Computed values

SevenNet-0 (machine-learned potential) predicts that GaAlN2 (R3m) (+4.5% shear strain between [11-20] and [1-100]) has a lowest q = 0 optical phonon frequency ν_opt (minus sign if imaginary) of 176.0 cm-1.
DFT (PBEsol) predicts that LiPdGa2 (Fm-3m) has a lowest q = 0 optical phonon frequency ν_opt (minus sign if imaginary) of 145.9 cm-1.
DFT-LDA gives HfSnO4 (Cmmm) ((001) in-plane biaxial strain of +3%) a lowest q = 0 optical phonon frequency ν_opt (minus sign if imaginary) of 120.0 cm-1 and an average high-frequency dielectric constant of 4.618.
optB88-vdW gives FeCoPtNi (Pmmm) a lowest q = 0 optical phonon frequency ν_opt (minus sign if imaginary) of 127.3 cm-1.
SevenNet-0 (machine-learned potential) gives WS3 (Pm-3m) (+3% biaxial strain in the (001) plane) a lowest q = 0 optical phonon frequency ν_opt (minus sign if imaginary) of -235.0 cm-1.
SevenNet-l3i5 (machine-learned potential) gives Ta2TiCN2 (Cm) a lowest q = 0 optical phonon frequency ν_opt (minus sign if imaginary) of 93.39 cm-1.
PET-OMat-S (machine-learned potential) predicts that RbP2BiSe6 (P21) has a lowest q = 0 optical phonon frequency ν_opt (minus sign if imaginary) of 22.73 cm-1.
PBE+D3(BJ) gives Cd2SSe (P-4m2) (+3.6% shear, axes [100] and [001]) a lowest q = 0 optical phonon frequency ν_opt (minus sign if imaginary) of 42.82 cm-1.
rVV10 gives Si2GeSn (R3m) (+2.4% uniaxial strain along [1-100]) a lowest q = 0 optical phonon frequency ν_opt (minus sign if imaginary) of 59.67 cm-1.
DFT (r2SCAN) predicts that WO3 (P4/nmm) ((001) in-plane biaxial strain of -1%) has a lowest q = 0 optical phonon frequency ν_opt (minus sign if imaginary) of -113.8 cm-1.
PBE+D3(BJ) predicts that LuOI (P4/nmm) has a lowest q = 0 optical phonon frequency ν_opt (minus sign if imaginary) of 52.20 cm-1, an average high-frequency dielectric constant of 5.090, an isotropically averaged refractive index n(λ → ∞) of 2.256 and a birefringence (ne − no) of -0.218.
PET-MAD-S 1.6 (machine-learned potential) predicts that hexagonal TaB2 (+2.25% shear, axes [11-20] and [1-100]) has a lowest q = 0 optical phonon frequency ν_opt (minus sign if imaginary) of 405.6 cm-1.
GFN1-xTB (tight binding) predicts that InN has a lowest q = 0 optical phonon frequency ν_opt (minus sign if imaginary) of 67.85 cm-1.
CHGNet 0.3.0 (machine-learned potential) predicts that cubic perovskite PbTiO3 has a lowest q = 0 optical phonon frequency ν_opt (minus sign if imaginary) of -225.8 cm-1.
PET-OMAD-S (machine-learned potential) gives HgTl2Te4 (I-4) a lowest q = 0 optical phonon frequency ν_opt (minus sign if imaginary) of 33.30 cm-1.
DFT (PBEsol) predicts that BaSrHfTiO6 (Pmmm) has a lowest q = 0 optical phonon frequency ν_opt (minus sign if imaginary) of -263.5 cm-1.
PET-OMat-S (machine-learned potential) predicts that ThGa2 (P6/mmm) has a lowest q = 0 optical phonon frequency ν_opt (minus sign if imaginary) of 56.94 cm-1.
DFT (PBEsol) predicts that stannite CuZn2GaS4 (+2% strain applied along the [001] axis) has a lowest q = 0 optical phonon frequency ν_opt (minus sign if imaginary) of 87.23 cm-1.
PET-MAD-S 1.6 (machine-learned potential) predicts that GaAl2As3 (I-4m2) (-1% strain applied along the [001] axis) has a lowest q = 0 optical phonon frequency ν_opt (minus sign if imaginary) of 85.83 cm-1.
SevenNet-l3i5 (machine-learned potential) gives MgZn3HfO6 (R3m) a lowest q = 0 optical phonon frequency ν_opt (minus sign if imaginary) of 56.42 cm-1.
r2SCAN+rVV10 predicts that monoclinic InSe (C2/m) ((001) in-plane biaxial strain of +2.4%) has a lowest q = 0 optical phonon frequency ν_opt (minus sign if imaginary) of 56.37 cm-1.
MACE-MPA-0 (machine-learned potential) predicts that CdSnSSe (P4/mmm) (using the PbSnSSe cell parameters) has a lowest q = 0 optical phonon frequency ν_opt (minus sign if imaginary) of -118.1 cm-1.
DFT (PBEsol) predicts that Ga3InSb4 (R3m) (remark: doubtful: the cell isn't fully relaxed) has a lowest q = 0 optical phonon frequency ν_opt (minus sign if imaginary) of 34.25 cm-1.
PBE+D3 gives Ge9Si (I-4m2) a lowest q = 0 optical phonon frequency ν_opt (minus sign if imaginary) of 60.88 cm-1.